DFT results

r2SCAN+rVV10 with HSE06 band edges predicts that a vanadium-on-Zn substitution in Y2ZnSe4 spinel (under the most favorable growth conditions for the defect) (remark: further charges may be stable) has an E_form (EF at midgap) of 0.30 eV.